monoclinic Mo<sub>4</sub>SeTe<sub>7</sub> (Pm), +1% strain along [100], no Poisson relaxation / optB88-vdW / electronic density of states near the Fermi level (within about 0.4 eV) 0.382 states/eV per atom
monoclinic Cd<sub>8</sub>S<sub>3</sub>Se<sub>5</sub> (C2/m) / DFT-r2SCAN / crystallographic density D<sub>x</sub> 6.538 g/cm³ / mean nearest-neighbour distance 2.777 angstrom / cell length a 13.74 angstrom / b 7.936 angstrom / c-axis lattice parameter 6.869 angstrom / conventional-cell β 109.5 °
monoclinic Ti<sub>2</sub>SiGe (P2/m), -1.5% biaxial strain parallel to (001) / PET-OMAD-S (machine-learned potential) (remark: without LO-TO splitting) / top zone-centre optical mode 374 cm⁻¹
tetragonal PZT 50/50 (P4mm) / DFT-PBE (remark: without LO-TO splitting) / top zone-centre optical mode 740 cm⁻¹
rhombohedral Hg<sub>2</sub>AsI (R3m), -1.6% biaxial strain parallel to (0001) / DFT-PBEsol / perpendicular strain ε<sub>⊥</sub> along the (0001) normal 0.954 %
tetragonal CuRu<sub>4</sub>Ta<sub>2</sub>Ti<sub>3</sub> (P4mm), -0.8% biaxial strain parallel to (001) / MACE-MPA-0 (machine-learned potential) / volume per atom 15.0 Å³ per atom
monoclinic In<sub>2</sub>Sc<sub>5</sub>N<sub>7</sub> (C2/m), -2.25% equibiaxial strain in (001), other strain components zero / PET-OMat-S (machine-learned potential) / strain energy per atom 18.33 meV/atom / mean biaxial stress (tension positive) -11.47 GPa
B2 CdTm / RPBE / electronic density of states near the Fermi level (within about 0.2 eV) 3.860 states/eV per atom / mean magnitude of the group velocity on the Fermi surface 0.932 10⁵ m/s / spin polarisation near the Fermi level -84.30 % / maximum spin magnetic moment on a single atom 1.531 μB
monoclinic Cu<sub>5</sub>Ni (C2/m), +1% biaxial strain parallel to (001) / PET-OMAD-S (machine-learned potential) / volume per atom 11.3 Å³ per atom
hexagonal AuMg<sub>3</sub> (P6<sub>3</sub>/mmc), +1.6% biaxial strain parallel to (0001) / DFT-PBE / perpendicular strain ε<sub>⊥</sub> along the (0001) normal -0.540 %
KNi2Se2 (I4/mmm), +2.4% biaxial strain in the (001) plane / DFT-PBE / electronic density of states near the Fermi level (within about 0.2 eV) 1.186 states/eV per atom / strain energy per atom 3.860 meV/atom / mean biaxial stress (tension positive) 1.250 GPa
tetragonal PbSn<sub>3</sub>Ga<sub>4</sub> (I-42m), pressure: 1.5 GPa / MACE-MPA-0 (machine-learned potential) / volume per atom 23.7 Å³ per atom
wurtzite zinc selenide (P6<sub>3</sub>mc), -0.75% biaxial strain parallel to (0001) / MS2 / calculated VBM–CBM gap 1.73 eV [lab value: unstrained ZnSe (wurtzite, P63mc): band gap = 2.8 eV]
tetragonal TiCsICl<sub>2</sub> (P4/mmm), -0.75% uniaxial deformation along [100] / LDA (VWN) / net magnetization 0.40 μB/atom
monoclinic AlGaSb<sub>2</sub> (C2/m), +2% biaxial strain parallel to (001) / DFT-r2SCAN / longest Sb bond length in the first coordination shell 3.310 angstrom / perpendicular strain ε<sub>⊥</sub> along the (001) normal -1.270 %
monoclinic WGeSi (Cm), -4.5% uniaxial deformation along [010] / SevenNet-l3i5 (machine-learned potential) / strain energy per atom 12.27 meV/atom / stress along the uniaxial loading direction (positive for tension) -5.859 GPa
TaTe4 (P4/mcc) / PET-MAD-S 1.6 (machine-learned potential) / softest optical mode frequency at q = 0 (negative if unstable) 60.00 cm⁻¹
orthorhombic B<sub>4</sub>N<sub>3</sub>Sb (Pmm2) / PBE+D4 (remark: doubtful: it includes the strain energy of another functional's geometry) / formation energy per atom 0.15 eV per atom
trigonal SiGe (P3m1) / PW91 / volume per atom 22.1 Å³ per atom
hexagonal Ni<sub>6</sub>BSn<sub>2</sub> (P-62m) / MACE-MPA-0 (machine-learned potential) / C44 64.04 GPa / Poisson's ratio ν<sub>H</sub> in the Hill approximation 0.379 / aggregate compressional wave velocity V<sub>P</sub> 4.723 km s⁻¹ / shear sound speed (polycrystalline) 2.087 km s⁻¹ / Debye characteristic temperature from elastic data 301.6 K
trigonal Zn<sub>3</sub>Cu<sub>3</sub>OS<sub>5</sub> (P3m1), pressure: 3 GPa / PBE+D3(BJ) / volume per atom 16.4 Å³ per atom
rhombohedral AlMo (R-3m) / PET-MAD-S 1.6 (machine-learned potential) / volume per atom 15.1 Å³ per atom
rhombohedral Zr<sub>4</sub>HfO<sub>10</sub> (R-3m) / DFT-r2SCAN / calculated min. direct gap 4.241 eV
orthorhombic SnAu<sub>6</sub>Ge (Pmm2) / PET-OMAD-S (machine-learned potential) / VRH shear modulus G 18.92 GPa / E<sub>Hill</sub> 54.05 GPa / Poisson's ratio ν<sub>H</sub> in the Hill approximation 0.428 / aggregate compressional wave velocity V<sub>P</sub> 3.070 km s⁻¹ / shear sound speed (polycrystalline) 1.087 km s⁻¹ / Debye characteristic temperature from elastic data 140.8 K